Simulation summary

| compound | method | remark | result |
|---|---|---|---|
| La2SiO5(010)/PtO2(110) heterojunction | r2SCAN+rVV10 with HSE06 band edges | - | valence band offset (La2SiO5 relative to PtO2) -0.71 eV; conduction band offset (La2SiO5 relative to PtO2) 3.42 eV |
| ZrSi2(001)/ZrCl2(0001) Schottky contact | r2SCAN+rVV10 with HSE06 band edges | this method failed a lab check: a barrier's change between two metals on one substrate | electron Schottky barrier 0.94 eV; hole Schottky barrier 0.42 eV |